Compound & Symmetry & System & Method & Remark & Result \\
\hline
GaIrLi2 & F-43m, cubic & conduction-band electrons & HSE06 + SOC & - & Seebeck coefficient α for a doping density of 1e+18/cm³ at room temperature -3 uV/K; Seebeck coefficient α for a doping density of 1e+19/cm³ at room temperature -3 uV/K; Seebeck coefficient α for a doping density of 1e+20/cm³ at room temperature -3 uV/K; Seebeck coefficient α for a doping density of 1e+21/cm³ at room temperature -3 uV/K \\
TiBaSi3O9 & P-6c2, hexagonal & conduction-band electrons & r²SCAN + SOC & The electrons are so heavy that they may hop rather than move in bands, which the calculation assumes & Seebeck coefficient α for a doping density of 1e+18/cm³ at room temperature -824 uV/K; Seebeck coefficient α for a doping density of 1e+19/cm³ at room temperature -626 uV/K; Seebeck coefficient α for a doping density of 1e+20/cm³ at room temperature -428 uV/K; Seebeck coefficient α for a doping density of 1e+21/cm³ at room temperature -232 uV/K \\
WNa6P4 & P63mc, hexagonal & hole carriers & HSE06 + SOC & - & Seebeck coefficient α for a doping density of 1e+18/cm³ at room temperature 702 uV/K; Seebeck coefficient α for a doping density of 1e+19/cm³ at room temperature 503 uV/K; Seebeck coefficient α for a doping density of 1e+20/cm³ at room temperature 306 uV/K; Seebeck coefficient α for a doping density of 1e+21/cm³ at room temperature 111 uV/K \\
GeIrTe & P21/c & electrons & HSE06 + SOC & - & Seebeck coefficient α for a doping density of 1e+18/cm³ at room temperature -467 uV/K; Seebeck coefficient α for a doping density of 1e+19/cm³ at room temperature -290 uV/K; Seebeck coefficient α for a doping density of 1e+20/cm³ at room temperature -192 uV/K; Seebeck coefficient α for a doping density of 1e+21/cm³ at room temperature -92 uV/K \\
NbNdO4 & C2/c, monoclinic & hole carriers & r²SCAN + SOC & - & Seebeck coefficient α for a doping density of 1e+18/cm³ at room temperature 654 uV/K; Seebeck coefficient α for a doping density of 1e+19/cm³ at room temperature 457 uV/K; Seebeck coefficient α for a doping density of 1e+20/cm³ at room temperature 268 uV/K; Seebeck coefficient α for a doping density of 1e+21/cm³ at room temperature 112 uV/K \\
C2H8Li2N10O3 & P-1, triclinic & hole carriers & HSE06 + SOC & The holes are so heavy that they may hop rather than move in bands, which the calculation assumes & Seebeck coefficient α for a doping density of 1e+18/cm³ at room temperature 735 uV/K; Seebeck coefficient α for a doping density of 1e+19/cm³ at room temperature 537 uV/K; Seebeck coefficient α for a doping density of 1e+20/cm³ at room temperature 337 uV/K; Seebeck coefficient α for a doping density of 1e+21/cm³ at room temperature 125 uV/K \\
Sr2GeSe2S2 & Ama2, orthorhombic & hole carriers & HSE06 + SOC & - & Seebeck coefficient α for a doping density of 1e+18/cm³ at room temperature 572 uV/K; Seebeck coefficient α for a doping density of 1e+19/cm³ at room temperature 378 uV/K; Seebeck coefficient α for a doping density of 1e+20/cm³ at room temperature 209 uV/K; Seebeck coefficient α for a doping density of 1e+21/cm³ at room temperature 73 uV/K \\
WZnSr2O6 & P21/c, monoclinic & hole carriers & HSE06 + SOC & - & Seebeck coefficient α for a doping density of 1e+18/cm³ at room temperature 648 uV/K; Seebeck coefficient α for a doping density of 1e+19/cm³ at room temperature 453 uV/K; Seebeck coefficient α for a doping density of 1e+20/cm³ at room temperature 277 uV/K; Seebeck coefficient α for a doping density of 1e+21/cm³ at room temperature 136 uV/K \\
Au3AgS2 & R-3m, rhombohedral & conduction-band electrons & r²SCAN + SOC & - & Seebeck coefficient α for a doping density of 1e+18/cm³ at room temperature -385 uV/K; Seebeck coefficient α for a doping density of 1e+19/cm³ at room temperature -211 uV/K; Seebeck coefficient α for a doping density of 1e+20/cm³ at room temperature -95 uV/K; Seebeck coefficient α for a doping density of 1e+21/cm³ at room temperature -57 uV/K \\
CsK2ScP2O8 & P-3m1, trigonal & conduction-band electrons & r²SCAN + SOC & - & Seebeck coefficient α for a doping density of 1e+18/cm³ at room temperature -558 uV/K; Seebeck coefficient α for a doping density of 1e+19/cm³ at room temperature -361 uV/K; Seebeck coefficient α for a doping density of 1e+20/cm³ at room temperature -177 uV/K; Seebeck coefficient α for a doping density of 1e+21/cm³ at room temperature -60 uV/K \\
Ag2BaGeSe2S2 & C2, monoclinic & hole carriers & HSE06 + SOC & - & Seebeck coefficient α for a doping density of 1e+18/cm³ at room temperature 382 uV/K; Seebeck coefficient α for a doping density of 1e+19/cm³ at room temperature 194 uV/K; Seebeck coefficient α for a doping density of 1e+20/cm³ at room temperature 60 uV/K \\
Hg3MgTe4 & P-43m, cubic & hole carriers & r²SCAN + SOC & The undoped crystal's own electrons and holes change the coefficient by 10 μV/K or more up to 10¹⁸ per cm³ at 300 K, up to 10¹⁹ at 600 K and up to 10¹⁹ at 900 K, and the second set's often at heavier doping and lower temperature too. Those values, of which some even have their sign reversed, hang on the gap, and on giving electrons and holes the same relaxation time. r2SCAN usually makes a gap too narrow. HSE06 gives these bands a gap of 0.48 eV & Seebeck coefficient α for a doping density of 1e+18/cm³ at room temperature 398 uV/K; Seebeck coefficient α for a doping density of 1e+19/cm³ at room temperature 267 uV/K; Seebeck coefficient α for a doping density of 1e+20/cm³ at room temperature 104 uV/K; Seebeck coefficient α for a doping density of 1e+21/cm³ at room temperature 31 uV/K \\
BiIrZr & F-43m, cubic & conduction-band electrons & r²SCAN + SOC & The undoped crystal's own electrons and holes change the coefficient by 10 μV/K or more up to 10¹⁸ per cm³ at 600 K and up to 10¹⁹ at 900 K, and the second set's often at heavier doping and lower temperature too. Those values hang on the gap, and on giving electrons and holes the same relaxation time. HSE06 gives these bands a gap of 0.77 eV & Seebeck coefficient α for a doping density of 1e+18/cm³ at room temperature -197 uV/K; Seebeck coefficient α for a doping density of 1e+19/cm³ at room temperature -71 uV/K; Seebeck coefficient α for a doping density of 1e+20/cm³ at room temperature -28 uV/K \\
CuAgS & Pnma, orthorhombic & hole carriers & r²SCAN + SOC & The undoped crystal's own electrons and holes change the coefficient by 10 μV/K or more up to 10¹⁸ per cm³ at 600 K and up to 10¹⁹ at 900 K, and the second set's often at heavier doping and lower temperature too. Those values, of which some even have their sign reversed, hang on the gap, and on giving electrons and holes the same relaxation time. r2SCAN usually makes a gap too narrow. HSE06 gives these bands a gap of 1.23 eV & Seebeck coefficient α for a doping density of 1e+18/cm³ at room temperature 512 uV/K; Seebeck coefficient α for a doping density of 1e+19/cm³ at room temperature 317 uV/K; Seebeck coefficient α for a doping density of 1e+20/cm³ at room temperature 148 uV/K; Seebeck coefficient α for a doping density of 1e+21/cm³ at room temperature 65 uV/K \\
Cd3ZnTe4 & P-43m & electrons & HSE06 + SOC & - & Seebeck coefficient α for a doping density of 1e+18/cm³ at room temperature -209 uV/K; Seebeck coefficient α for a doping density of 1e+19/cm³ at room temperature -69 uV/K \\
BeAs2 & C2/c, monoclinic & hole carriers & r²SCAN + SOC & The undoped crystal's own electrons and holes change the coefficient by 10 μV/K or more up to 10¹⁸ per cm³ at 600 K and up to 10¹⁹ at 900 K, and the second set's often at heavier doping and lower temperature too. Those values hang on the gap, and on giving electrons and holes the same relaxation time. r2SCAN usually makes a gap too narrow. HSE06 gives these bands a gap of 0.92 eV & Seebeck coefficient α for a doping density of 1e+18/cm³ at room temperature 345 uV/K; Seebeck coefficient α for a doping density of 1e+19/cm³ at room temperature 185 uV/K; Seebeck coefficient α for a doping density of 1e+20/cm³ at room temperature 87 uV/K; Seebeck coefficient α for a doping density of 1e+21/cm³ at room temperature 35 uV/K \\